First-principles data

1. hexagonal Na<sub>2</sub>PtBe (P6<sub>3</sub>/mmc): r2SCAN+rVV10 D<sub>calc</sub> 4.50 g/cm³, ΔE vs. competing phases 199 meV atom⁻¹, atomisation energy per atom 3.24 eV per atom, DOS at E<sub>F</sub> 0.22 per eV per atom
2. rhombohedral Nb<sub>2</sub>C<sub>3</sub> (R-3m): r2SCAN meta-GGA D<sub>calc</sub> 6.47 g/cm³, atomisation energy per atom 7.23 eV per atom, DOS at E<sub>F</sub> 0.382 per eV per atom